First-principles data

| crystal | system | method | p-projected spin magnetization within the atom's PAW sphere [electrons] |
|---|---|---|---|
| α-Al2O3 | O–Y complex (O_i–Y_Al), charge +2, spin 1, about C1 symmetry, nucleus: O with 3 Al at 1.80 to 1.89 Å and 1 Y at 2.21 Å, 2.16 Å from the atom with the most spin | DFT-HSE06 | 0.192 |